Computed values

When the (110) surface of WMoGe₂Si₂ [P4/mmm] (thickness t = 9.2 Å) is calculated with PBEsol, the density of electronic states g(E) within roughly 0.2 eV on either side of the Fermi level is 0.556 states/eV per atom.
We ran HSE06 on the (001) surface of CaBi2O4 [C2/m] (12.2 Å film) and found that its nearest-neighbor distance averaged over all atoms is 2.156 Å, its vertical distance between the film's topmost and bottommost nuclei is 10.10 Å and its shortest interatomic distance d_min is 2.087 Å.
We ran WC on the (0001) surface of D024 ZrPd3 [P63/mmc] (11.5 Å film) (remark: doubtful: it includes the strain energy of another functional's geometry) and found that its γ_surf is 1.89 J/m2.
When a neutral missing cadmium atom (next to 4 Te) in Cd₂Hg₂STe₃ [P3m1] (32-atom supercell, referenced to the pure elements) is calculated with r2SCAN (remark: doubtful), the defect formation energy is 2.43 eV.
When GeSb₂SeTe₃ [Cm] is calculated with LDA, the calculated ε(lowest unoccupied) − ε(highest occupied) is 0.192 eV.
We ran PET-MAD-S 1.6 (machine-learned potential) on a scandium atom occupying a magnesium lattice site (site 3 of 3) in Mg₅P₈ [C2/m] (1/10 substitution) and found that its substitutional energy is -1.78 eV.
When a copper atom occupying a gold lattice site (site 1 of 3) in La₂Au₄Ga₃Si [C222] (1/12 substitution) is calculated with PBEsol (remark: doubtful: it relaxed to a cell whose proportions differ from the given one's by over 8%), the density of electronic states g(E) within roughly 0.4 eV on either side of the Fermi level is 0.503 states/eV per atom.
When Mg₃SnSTe₂Se [Cm] is calculated with HSE06, the strong-absorption edge at α = 10 × 10⁴ cm⁻¹ is 2.269 eV, the R at 589 nm is 34.69 %, the refractive index at 589 nm is 3.860, the optical extinction coefficient at a wavelength of 589 nm is 0.149, the refractive index at 193 nm is 1.880 and the optical extinction coefficient at a wavelength of 193 nm is 2.017.
When Si substituting for P (site 1 of 3) in In2Ga2P3Sb [P3m1] (1 in 12) is calculated with LDA (remark: doubtful: it includes the strain energy of another functional's geometry), the substitutional energy is 1.11 eV.
We ran r²SCAN+D3(BJ) on AuGaTe₂ [P1] and found that its calculated largest eigenvalue gap in the neighborhood of the Fermi level is 0.475 eV and its calculated ε(lowest unoccupied) − ε(highest occupied) is 0.475 eV.
When AsP3 [R3] is calculated with LDA, the Hill-averaged shear modulus G_H is 22.00 GPa, the E_Hill is 57.28 GPa, the elastic modulus C11 is 88.91 GPa, the elastic modulus C12 is 35.86 GPa, the elastic modulus C13 is 39.39 GPa and the elastic modulus C33 is 48.26 GPa.
When a neutral Pd-on-Ni antisite in WPdNi2Ge2 [P4mm] (24-atom cell) is calculated with PBEsol, the density of electronic states g(E) within roughly 0.4 eV on either side of the Fermi level is 0.691 states/eV per atom.
We ran PBEsol on La₄SbTe₇ [P-4m2] (remark: doubtful) and found that its density of electronic states g(E) within roughly 0.4 eV on either side of the Fermi level is 0.213 states/eV per atom.
When a thin (100)-oriented layer of Y₂Zn₂Al (with a thickness of about 10 Å, orientation given in the ordered crystal's own axes) is calculated with PBEsol, the WF is 3.08 eV.
We ran LDA on a neutral Ge vacancy (next to 3 Te) in Ge2Bi2STe4 [R3m] (36-atom cell) (remark: doubtful) and found that its total magnetization of the cell is 0.002 Bohr magnetons.
When a (0001) film of Pd3Cu (about 9 Å thick, with Mn for the outermost Cu) is calculated with SOGGA, the spin polarization near E_F is -4.72 % and the maximum spin magnetic moment on a single atom is 4.017 Bohr magnetons.
We ran r²SCAN+D3(BJ) on a neutral S vacancy (next to 3 Ta) in TaSn3S2Se6 [P3m1] (36-atom cell, from the pure elements) and found that its defect formation energy is 2.94 eV.
We ran LDA on a neutral missing scandium atom (site 1 of 2) in Y₂Sc₃GaN₆ [C2/m] (36-atom supercell, referenced to the pure elements) (remark: doubtful: it includes the strain energy of another functional's geometry) and found that its defect formation energy is 8.30 eV.
When an iron atom occupying a bismuth lattice site (7-fold site) in triclinic BiNbO₄ (1/4 substitution) is calculated with r2SCAN, the total magnetization of the cell is 5 Bohr magnetons and the maximum spin magnetic moment on a single atom is 3.956 Bohr magnetons.
We ran HSE06 on the (100) surface of Cu₅Zn₂Al [I4/mmm] (thickness t = 9.3 Å) (remark: doubtful: it includes the strain energy of another functional's geometry) and found that its γ_surf is 1.35 J/m2.
When the (010) surface of LaPTe [Pnma] (thickness t = 8.0 Å) is calculated with r²SCAN+D4, the electron affinity is 4.33 eV.
When AgBC₄N₄ [P-43m] is calculated with LDA (remark: doubtful), the reciprocal of the direction-averaged inverse hole effective mass is 3.304 m_e.
We ran PBEsol on the (11-20) surface of InAl2BAs4 [R3m] (3.9 Å film) and found that its electron affinity is 3.80 eV.
We ran HSE06 on S substituting for O (site 4 of 4) in β-Li3TaO4 [C2/c] (1 in 16) (remark: doubtful: it includes the strain energy of another functional's geometry) and found that its substitutional energy is 3.81 eV.